First-principles data

With DFT (r2SCAN), we obtain for cleavage through a sheet of Pd on Cu sites in the (111) plane of Cu in Fm-3m (4.52 Pd per nm² or 1 per 4 primitive cells of the plane, neutral cell, cut between atomic planes 2.06 Å apart) a decohesion energy without relaxation at a separation of 0.25 Å beyond the equilibrium interplanar spacing of 0.285 J/m2, a decohesion energy without relaxation at a separation of 0.45 Å beyond the equilibrium interplanar spacing of 0.702 J/m2, a decohesion energy without relaxation at a separation of 0.65 Å beyond the equilibrium interplanar spacing of 1.132 J/m2, a decohesion energy without relaxation at a separation of 0.9 Å beyond the equilibrium interplanar spacing of 1.605 J/m2, a decohesion energy without relaxation at a separation of 1.4 Å beyond the equilibrium interplanar spacing of 2.272 J/m2 and a decohesion energy without relaxation at a separation of 2.2 Å beyond the equilibrium interplanar spacing of 2.789 J/m2.

With DFT (r2SCAN), we obtain for (111) cleavage through a layer of substitutional La on Al sites in Al in Fm-3m, no. 225 (La coverage 3.63 atoms nm⁻² or 1 per 4 primitive 1×1 cells, no net cell charge, cleavage through a 2.30 Å interlayer gap) (remark: the guests by themselves already part the crystal) a decohesion energy without relaxation at a separation of 0.25 Å beyond the equilibrium interplanar spacing of 0.081 J/m2, a decohesion energy without relaxation at a separation of 0.45 Å beyond the equilibrium interplanar spacing of 0.214 J/m2, a decohesion energy without relaxation at a separation of 0.65 Å beyond the equilibrium interplanar spacing of 0.366 J/m2, a decohesion energy without relaxation at a separation of 0.9 Å beyond the equilibrium interplanar spacing of 0.552 J/m2, a decohesion energy without relaxation at a separation of 1.4 Å beyond the equilibrium interplanar spacing of 0.866 J/m2 and a decohesion energy without relaxation at a separation of 2.2 Å beyond the equilibrium interplanar spacing of 1.193 J/m2.

Calculations on decohesion at a (0001) layer of interstitial hydrogen atoms in Co in P63/mmc, no. 194 (2 H per primitive in-plane unit cell (planar density 38.25 × 10¹⁴ cm⁻²), electrically neutral cell, fracture plane between layers originally 1.98 Å apart) with DFT-PBEsol yield a decohesion energy without relaxation at a separation of 0.25 Å beyond the equilibrium interplanar spacing of 0.431 J/m2, a decohesion energy without relaxation at a separation of 0.45 Å beyond the equilibrium interplanar spacing of 1.070 J/m2, a decohesion energy without relaxation at a separation of 0.65 Å beyond the equilibrium interplanar spacing of 1.725 J/m2, a decohesion energy without relaxation at a separation of 0.9 Å beyond the equilibrium interplanar spacing of 2.426 J/m2, a decohesion energy without relaxation at a separation of 1.4 Å beyond the equilibrium interplanar spacing of 3.270 J/m2 and a decohesion energy without relaxation at a separation of 2.2 Å beyond the equilibrium interplanar spacing of 3.668 J/m2.

With DFT (r2SCAN), we obtain for (100) cleavage through a layer of substitutional Bi on Si sites in Si in Fd-3m, no. 227 (Bi coverage 1.69 atoms nm⁻² or 1 per 4 primitive 1×1 cells, no net cell charge, cleavage through a 1.36 Å interlayer gap) a decohesion energy without relaxation at a separation of 0.25 Å beyond the equilibrium interplanar spacing of 0.252 J/m2, a decohesion energy without relaxation at a separation of 0.45 Å beyond the equilibrium interplanar spacing of 0.734 J/m2, a decohesion energy without relaxation at a separation of 0.54 Å beyond the equilibrium interplanar spacing of 0.995 J/m2, a decohesion energy without relaxation at a separation of 0.65 Å beyond the equilibrium interplanar spacing of 1.312 J/m2, a decohesion energy without relaxation at a separation of 0.9 Å beyond the equilibrium interplanar spacing of 1.963 J/m2 and a decohesion energy without relaxation at a separation of 1.4 Å beyond the equilibrium interplanar spacing of 2.885 J/m2.